First-principles data

Crystal; Case; Method; Remark; Result
Zr at the Σ5 (210)[001] symmetric tilt grain boundary in bcc Mo; one solute atom per 0.89 nm²; DFT-PBEsol; the same calculation in r2SCAN missed its lab check; E_seg at the most favorable segregation site, relative to a substitutional site in bulk Mo (negative if bound) -0.66 eV
CH3C(O)2CHC(CH3)O* dissociation to acac* and O* on Rh(211); acac: acetylacetonate; rev-vdW-DF2; this method missed its lab check; reaction barrier measured from the adsorbed reactant 0.38 eV
CH3 adsorbed on Al/Ir-terminated IrAl(110); 1.02 nm² cell; r²SCAN+rVV10//rev-vdW-DF2; "not checked against measurements; the surface itself rearranges; at best metastable in rev-vdW-DF2; a forced packing, past saturation"; average adsorption energy per adsorbate at a coverage of 13.7 nm⁻² (negative if bound) -0.89 eV
clean Ru(0001) surface versus an a-SiO2 surface with 4.1 OH groups per nm²; "initial uptake of tricarbonyl(trimethylenemethane)ruthenium after the inhibitor trimethoxy(propyl)silane (100 Pa; a layer with a one-molecule gap in each cell wherever it stays), precursor at 10 Pa"; transition-state theory on rev-vdW-DF2//r²SCAN+rVV10 (no better than guessing on published processes); "this method missed its lab check on sticking probabilities; first steps on ideal surfaces, not a film's selectivity; one patch of a glass that a learned potential made; the reference surface relaxed to a lower form; the slab has a lower form; this approach missed its lab check on selectivity; uptake on Ru(0001) may be too high"; log10 of the ratio of the uptake rate on Ru(0001) to that on SiO2 at 150 °C 8.7
reaction Cu(dmap)2* → Cu(dmap)* + dmap* on Al-terminated θ-CuAl2(001) precovered with 5.5 CH3 per nm²; 1.83 nm² cell, dmap: 1-dimethylamino-2-propoxide; r²SCAN+rVV10//rev-vdW-DF2; "the same calculation in rev-vdW-DF2 missed its lab check on clean surfaces' barriers; the surface itself rearranges; the layer rearranges into a higher form than its reference, and a lower one may exist"; "reaction barrier measured from the adsorbed reactant 0.24 eV; apparent activation energy relative to the gas-phase reactant -3.56 eV"
amorphous In-Ga-Zn oxide (In:Ga:Zn = 2:1:2); "Zn atom (bonded to 5 O; to 4 O without the defect; 3.61 Å from the defect) at an O vacancy holding one H (charge -1; as H on metal; the missing O was bonded to 3 In and 1 Ga; nearest metals Ga at 1.6 Å, In at 2.2 Å, In at 2.4 Å, In at 2.5 Å and Ga at 3.4 Å)"; LAK on r²SCAN geometries; "such values missed their lab check; a learned potential made the glass; the structure isn't a minimum in HSE06; it may ionize in a larger cell; metals trap two of the electrons, and in HSE06 such forms are almost never as stable as charge +1"; ⁶⁷Zn NQCC (C_Q) 20.9 MHz
Hf(NH2)Cl* → Hf(NH)Cl* + H* on Hf/N-terminated HfN(100); -; rev-vdW-DF2; "this method puts whole depositions too far uphill; the program warned about an electronic state"; surface reaction energy ΔE, each adsorbate in its own cell -0.29 eV
amorphous In-Ga-Zn oxide (In:Ga:Zn = 3:1:2); "In atom (bonded to 6 O; 3.29 Å from the defect) at interstitial H (charge -1; as H on metal; nearest metals Zn at 1.6 Å, Zn at 1.7 Å, Ga at 3.1 Å, In at 3.3 Å and In at 3.3 Å)"; HSE06 on r²SCAN geometries; "such values missed their lab check, which had only other elements; a learned potential made the glass; usually not the lowest form at this charge"; C_Q(¹¹⁵In) -213 MHz
perovskite (SrTiO3)_4 cell with 1 O missing and Ca occupying 1 of the Ti positions; lowest arrangement found, stress-free, space group Cm; HSE06 on r²SCAN+rVV10 geometries; "not checked against measurements; the perovskite cell is partly reconstructed"; calculated band gap Eg 3.8 eV
gas-phase ion-pair formation e⁻ + AuMe(PH3) → Au(PH3)⁺ + CH3⁻ + e⁻; -; CCSD(T)//ωB97X-D3(BJ); not checked against measurements; thermodynamic threshold (T = 0 K) 9.71 eV
alpha-Al2O3; vacancy–germanium complex (V_Al–Ge_Al), charge +1, spin 3/2, about C3 symmetry, nucleus: O with 4 Al at 1.86 to 2.04 Å, 2.28 Å from the atom with the most spin, mean of 3 alike; DD-PBE0 on HSE06 geometries; "a state with opposed spins is lower; the ground state is unsure"; "a_iso(¹⁷O) -12.3 MHz; anisotropic ¹⁷O hyperfine coupling constant b (A∥ = a + 2b) -7.96 MHz; ¹⁷O nuclear quadrupole coupling e²Qq/h 3.29 MHz; Voronoi spin population of the atom 0.135 electrons"
clean bixbyite In2O3(111); reaction In(OCH3)* + CH3OH(g) → In(OCH3)2* + H* (on O) at a top In atom (originally bonded to 5 O), 1.78 nm² cell; HSE06-D3(BJ)//r²SCAN+rVV10; "not checked against measurements; a state may be metastable"; energy change on ligand uptake -1.52 eV